DFT results

SevenNet-0 (machine-learned potential) run on HfTiN (space group Cmmm) finished: V/N = 14.0 A^3/atom
rVV10 run on Fe2SSe (space group P2_1/m), atomically thin sheet, 1 layer (remark: doubtful) finished: average nearest-neighbor distance = 2.207 Å, geometric thickness (center to center of the outermost atoms) = 2.869 Å, lattice parameter a = 3.649 Å, cell length b = 7.286 Å